Calculated properties

wz-GaN with V_Ga at the 180° DW on (10$\bar{1}$0), IDB* boundary (zigzag), defect carrying charge -3, sheet density of one defect per 99 Å², wall translated with a flat profile by HSE06 on r²SCAN+rVV10 geometries (remark: not checked against measurements; uncorrected for its images' field, which can attract the wall) -> barrier for the wall to step through the defect (easier direction) 2.053 eV, barrier for the wall to step through the defect (harder direction) 3.022 eV, highest overall climb for the wall to pass the defect (easier direction) 4.107 eV, highest overall climb for the wall to pass the defect (harder direction) 4.181 eV
a-SiO$_2$, reaction Si-O + HBr → Si-Br + H-O of one molecule with one Si-O bond, molecular precursor state at one 128° Si–O–Si bridge selected for a low transition state, bond to be broken 1.64 Å, 4 O on the attacked Si, 2 Si on the leaving O by r²SCAN+rVV10 (remark: a learned potential made the glass) -> Bader charge of the attacked Si 3.26 e, Bader charge of the leaving O -1.63 e, Bader charge of the molecule's Br -0.12 e, Bader charge of the transferred H 0.16 e
perovskite SrHfO$_3$ with 1 substitutional Mg_Hf and 1 V_O in 8 formula units, minimum-energy configuration among those sampled, fully optimized, P1 symmetry, a ≤ b ≤ c in pseudocubic notation by PBEsol (remark: not checked against measurements) -> lattice constant a 4.061 Å, lattice constant b 4.061 Å, lattice constant c 4.067 Å, volume per formula unit 67.08 Å³, mean bond angle at the anions that join octahedra 157.1 degrees, largest deviation of a cell angle from 90° 0.3 degrees
amorphous InGaZnO$_4$, Zn atom (bonded to 4 O at 1.88 to 2.20 Å), sample 5, generated by quenching, no defect introduced by r²SCAN with semicore states (remark: such values missed their lab check; a learned potential made the glass) -> quadrupole coupling C_Q of ⁶⁷Zn 34.8 MHz
aluminium nitride [P6$_3$mc, #186], N recoil, B4 (wurtzite) structure, knock-on atom with 4 bonds to Al, 192-atom box at 0 K, knock-on direction [0.19 0.81 -1 0.17], 14° from aiming at a first neighbour, Al atom at forward distance 1.8 Å and lateral offset 0.4 Å, one simulation with 61.6 eV initial kinetic energy by r²SCAN molecular dynamics -> kinetic energy of the struck atom (at 2.32 fs) 50.46 eV, kinetic energy of the struck atom (at 3.52 fs) 28.45 eV, kinetic energy of the struck atom (at 5.47 fs) 11.74 eV, kinetic energy of the struck atom (at 8.27 fs) 18.16 eV, kinetic energy of the struck atom (at 11.83 fs) 16.09 eV, kinetic energy of the struck atom (at 17.12 fs) 13.32 eV
amorphous In-Ga oxide (In:Ga = 1:1), In atom (neighbours O at 2.11, 2.12, 2.14, 2.15 and 2.28 Å; nearest metal Ga at 3.15 Å; 4.41 Å from the defect) at an O vacancy (charge +1; the missing O was bonded to 1 In and 2 Ga; nearest metals Ga at 1.9 Å, Ga at 2.0 Å, In at 2.5 Å, In at 2.9 Å and Ga at 3.2 Å) by HSE06 on r²SCAN geometries (remark: a learned potential made the glass; it may ionize in a larger cell; this form is never the stable one in HSE06) -> net s spin on the atom (in its PAW sphere) 0.005 electrons, net p spin on the atom (in its PAW sphere) 0.002 electrons, net d spin on the atom (in its PAW sphere) 0.001 electrons
bare Pt(111), O atom (in C9H9O3Ru; bonded to C; O-C 1.15 Å) of the adsorbed product of the step Ru(dmbd)(CO)3 → C9H9O3Ru* + H* (Ru(dmbd)(CO)3 dissociates at a C-H bond of one of the diene's methyls; dmbd = 2,3-dimethylbutadiene), coverage 0.94 per nm² by r²SCAN ΔSCF on r²SCAN+rVV10 geometries (remark: not checked against measurements; the program warned about the relaxation's electronic state; the product may have lower forms; a charge-transfer final state, so the main line may lie higher) -> core-level O 1s binding-energy shift (relative to O bonded to C in gaseous Ru(dmbd)(CO)3, after adding the adsorbate-free surface's work function) -0.63 eV, final-state (screening) part of the O 1s shift (relative to O bonded to C in gaseous Ru(dmbd)(CO)3, after adding the adsorbate-free surface's work function) -1.95 eV
monoclinic HfO2 [P21/c], Mo on Hf's site, charge -3, spin 1/2, about C1 symmetry, nucleus: Hf with 7 O at 1.99 to 2.29 Å, 3.89 Å from the atom with the most spin by PBEsol on HSE06 geometries (remark: this charge is never the stable one) -> net spin on the atom (in its Voronoi cell) 0.002 electrons
a Si vacancy near the interface of SiO2 on Si0.75Ge0.25(001) strained to Si, 2.0 Å into the Si0.75Ge0.25 from interface 2, at a site bonded to 4 Si by HISS (remark: one site in one model; one charge is only metastable; a nearby site is lower; a lower state of another sort isn't counted; includes a wider rearrangement of the stack; the carrier is trapped on other atoms nearby; not converged with the cell's size; the same calculation in HSE06 missed its lab check) -> transition level above valence band of Si0.75Ge0.25 (+2/+1) -0.11 eV
isolated system of one neutral zirconium atom and one neutral bismuth atom, lowest electronic state found, head-on collision, vs. center-of-mass energy by scalar-relativistic CCSD(T) (remark: not checked against measurements; lacks spin-orbit coupling, which matters here) -> distance of closest approach (at 30 eV) 1.593 Å, distance of closest approach (at 100 eV) 1.277 Å, distance of closest approach (at 300 eV) 1.001 Å
gas-phase dissociation InMe2(StBu)⁻ → InMe2⁻ + StBu by ωB97M-V//ωB97X-D3(BJ) (remark: not checked against measurements) -> dissociation energy at 0 K 2.56 eV
gas-phase reaction IrCp(CO)(PEt3) → IrCp(CO) + PEt3 by ωB97M-V//PBE0-D3(BJ) (remark: not checked against measurements; a ground state's spin is unsure) -> bond dissociation enthalpy at 298 K 308.3 kJ/mol, Gibbs energy of reaction at 298 K and 1 bar 247 kJ/mol, Gibbs energy of reaction at 500 K and 1 bar 203 kJ/mol, Gibbs energy of reaction at 700 K and 1 bar 160 kJ/mol
amorphous In-Ga-Zn-O (In:Ga:Zn = 1:1:2), O atom (neighbours Ga at 1.86 Å (which has 4 O), Zn at 1.91 Å (4 O), In at 2.13 Å (3 O); 3.41 Å from the defect) at an O vacancy (charge 0; the missing O was bonded to 1 In, 1 Ga and 2 Zn; nearest metals In at 1.5 Å, Zn at 2.2 Å, Zn at 2.3 Å, Ga at 2.7 Å and Zn at 3.5 Å) by HSE06 on r²SCAN geometries (remark: such values missed their lab check; a learned potential made the glass) -> quadrupole coupling C_Q of ¹⁷O 4.31 MHz, field-gradient asymmetry η 0.48
IrCl adsorbed on the Al/Ir termination of IrAl(110) by rev-vdW-DF2 -> net Bader charge on the adsorbate -1.20 e, work function change on adsorption (one adsorbate per 1.02 nm²) 0.42 eV, highest harmonic wavenumber of the adsorbate 380 cm-1
single substitutional Sn impurity in the surface plane of Pd(100) by r²SCAN+rVV10 on rescaled rev-vdW-DF2 geometries (remark: the same calculation in rev-vdW-DF2 missed its lab check on pure metals) -> substitution energy (Sn taken from solid α-Sn, Pd returned to solid Pd) -2.66 eV, segregation energy (from the like site 3.9 Å deep, negative if this site is favored) -0.28 eV
H$_2$O* dissociation into OH* and H* on Al-terminated RuAl(100) with 20.5 preadsorbed O atoms per nm², periodic surface cell of 1.07 square nanometres by harmonic transition-state theory on rev-vdW-DF2 (remark: this method missed its lab check on clean surfaces' barriers; the surface itself rearranges; an adsorbed state may be short-lived; the layer rearranges into a higher form than its reference, and a lower one may exist; the layer has a lower arrangement that the search missed; the barrier may be too high, as the path starts above the reactants' lowest state; may include a further rebuilding of the surface) -> log10 of the backward rate constant in s⁻¹ (300 °C, per site at unit coverages) -22.1
alpha-aluminum(III) oxide, Cd dopant on an Al site, lowest-energy configuration for each charge state by HSEsol (remark: not checked against measurements) -> lowest principal value of the elastic dipole (positive if it expands the crystal) (charge -1, Fermi level at the valence band top) 10.1 eV, middle principal value of the elastic dipole (positive if it expands the crystal) (charge -1, Fermi level at the valence band top) 24.8 eV, highest principal value of the elastic dipole (positive if it expands the crystal) (charge -1, Fermi level at the valence band top) 24.8 eV
AlCl3-adsorbed slab of hydroxylated tetragonal SrTiO3(001), SrO-ended, with 3.3/nm² OH bridging pairs of Sr and 3.3/nm² lattice OH, intact molecule, surface coverage 0.83 nm^-2 by RPBE-D3//r²SCAN+rVV10 (remark: not checked against measurements; the real surface's reconstruction is left out; the surface is metastable, as it has a lower form) -> adsorption energy (against half a free Al2Cl6 molecule) -2.97 eV
clean GaN (11$\bar{2}$0) facet, reaction Zn (adatom) + Ga (top layer) → Zn (top layer) + Ga (adatom) (an adatom's exchange into the top layer), 1.14 nm² simulation cell by RPBE//r²SCAN+rVV10 (remark: not checked against measurements) -> activation barrier 1.71 eV, reverse barrier 1.45 eV
oxygen interstitial defect in a-In-Ga-O, In/Ga = 1/5, peroxide dumbbell when relaxed at charge 0, O–Ga 1.89 Å and O–In 2.19 Å at one end, O–Ga 1.92/1.99 Å at the other by HISS (remark: a learned potential made the glass; not checked against measurements, and a related check on crystals missed; a single hole may be bound too weakly; one site in one model; a lower form of another sort isn't counted) -> transition level below conduction band (0/-1) 1.25 eV, transition level below conduction band (-1/-2) 2.25 eV, transition level above valence band (0/-1) 2.92 eV, transition level above valence band (-1/-2) 1.93 eV
adsorbate-free Rh(111), F atom (bonded to Ta; one of 3 alike) of intact adsorbed TaF5, 1.01 nm⁻² coverage by RPBE ΔSCF on r²SCAN+rVV10 geometries (remark: not checked against measurements) -> core-level F 1s binding-energy shift (relative to F bonded to Ta in gaseous TaF5, 1.88 Å from its heavy neighbour, after adding the adsorbate-free surface's work function) -3.04 eV
aqueous-phase ligand substitution [Mn(H$_2$O)$_6$]²⁺ + C$_6$H$_4$O$_2$²⁻ → [Mn(C$_6$H$_4$O$_2$)(H$_2$O)$_4$] + 2 H$_2$O, ligand, in any protonation state: catecholate by LC-ωPBE-D3(BJ)/SMD//B3LYP-D4 with no outer waters (remark: the same calculation in ωB97M-V/SMD missed its lab check; the method's mean absolute error on like measurements is 8.8 log units) -> log10 of the binding constant at 25 °C 23.1
SiO2 on Si(001) under 1.5% biaxial tension, model's only Si atom bonded to three O and one H in the amorphous SiO2 in a stack by PBEsol on HSE06 geometries (remark: atoms' shifts narrowly missed their lab check; one small model of the interface; the frozen core made Si's shifts 12% too large in test molecules; includes this model's interface dipole) -> initial-state Si 2p binding-energy shift (relative to the mean line inside the Si) 1.14 eV
NiCl$_2$ bulk [R-3m], etch reaction NiCl2(s) + N2H4(g) → NiCl2(N2H4)(g) by rev-vdW-DF2//r²SCAN+rVV10 (remark: only r2SCAN+rVV10 has a lab check's verdict) -> overall reaction energy per atom removed 0.87 eV
bare Si(100) p(2×2) surface with tilted dimers, In atom (bonded to Cl, and to 2 Si of the surface) of intact adsorbed InCl3, 0.85 nm⁻² coverage by PBEsol ΔSCF on r²SCAN+rVV10 geometries (remark: its lab check passed, but had no case like this; partly dissociated, with a bond stretched by over 18%; its calibration, in a metal, may not carry over; at best metastable, as a reacted form is lower) -> core-level In 3d5/2 binding energy (from the vacuum level of the adsorbate-free surface, calibrated to one measured line) 449.31 eV
aqueous cleavage of the Zn-O bond of Zn(OH)(H2O)2-OZn(OH)(H2O)2 (a cluster model of an oxide of In, Ga, Zn or Sn, such as IGZO or ITO) by HO2⁻ (keeping its O-O bond), 3 added explicit waters, c(etchant) = 1 mol/L, via initial addition of the new group to the metal by ωB97M-V/C-PCM//B3LYP-D4 (remark: this method missed its lab check; the change with temperature is unreliable; the metal has fewer neighbors than in many solids, so may react far more easily than its film; the metal may hold too few waters; ωB97M-V's barriers on metals are below measured ones; forms with a further bridge, which can be much lower, were left out) -> log10 of the Eyring rate per bond in s⁻¹ (80 °C, 1 mol/L of etchant) 8.5
near-interface Si dangling bond with three C back-bonds at nitrided SiO$_2$ on polar-face 4H-SiC, 0.7 Å into the 4H-SiC from interface 1, the Si face, (0001), of 4H-SiC against nitrided SiO2 by HSE06 (remark: one site in one model) -> net spin moment (charge state +1) 0.00 μB, length of the Si atom's shortest bond, to C (charge state +1) 1.812 Å, intrinsic atomic orbital (IAO) charge of the Si atom (charge state +1) 1.19 e
hexagonal lanthanum sesquioxide, N dopant on an O site complexed with an O vacancy, charge -1, on the O site with 6 La at 2.73 Å and the O site with 4 La at 2.37 to 2.45 Å, atom: O with 6 La at 2.65 to 2.83 Å and 1 N at 3.25 Å, 3.3 Å from the defect by PBEsol ΔSCF on r²SCAN geometries (remark: such values missed their lab check) -> core-level O 1s binding-energy shift (relative to the same site in the perfect crystal) -0.14 eV, core-level O 1s binding-energy shift (relative to the mean over O's sites in the perfect crystal) -0.39 eV
first intermediate in the aqueous cleavage of the Hf-N bond of Hf(NH2)3-NHHf(NH2)3 (a cluster model of a nitrogen-rich nitride of Hf) by H3PO4, 3 further explicit waters, etchant at 1 mol/L, a path on which the metal first binds the new group; at this point: with the bond whole and a new group other than water on the metal by ωB97M-V/SMD//B3LYP-D4 -> Hf-N Wiberg bond order (bond to the leaving group) 0.93, intrinsic atomic orbital charge on the central Hf 1.61 e, intrinsic atomic orbital charge on the leaving N -1.03 e
hydrogen at the coincidence-lattice interface between the (111) face of Ir and the (001) face of TiN, 1.02 nm² of interface per solute atom, surface cell ratio 16:11, relative rotation 4.3°, residual TiN strain 3.6% / 0.3% by PBEsol (remark: the same calculation in r2SCAN missed its lab check; an idealized interface, with no sites tried inside the TiN) -> Rice-Wang change in the work of separation per solute atom (negative if embrittling) (solute on the Ir fracture surface) -0.68 eV
gaseous CHBrI2, name: bromodiiodomethane by ωB97M-V//ωB97X-D3(BJ) (remark: not checked against measurements) -> adiabatic ionization energy (the cation is rearranged) 9.16 eV, vertical electron affinity 0.61 eV, adiabatic electron affinity 1.42 eV, anion vertical detachment energy 2.59 eV
single adatom of Al on a one-layer-thick MoS$_2$ sheet by transition-state theory on PBEsol with r²SCAN+rVV10's prefactor (remark: the same calculation in r2SCAN+rVV10 missed its lab check on barriers; the program warned about an electronic state) -> rate per path of hopping in the easiest direction (25 °C) 4.5e+08 s⁻¹, rate per path of hopping in the easiest direction (100 °C) 3e+09 s⁻¹, rate per path of hopping in the easiest direction (250 °C) 2.6e+10 s⁻¹, rate per path of hopping in the easiest direction (400 °C) 8.5e+10 s⁻¹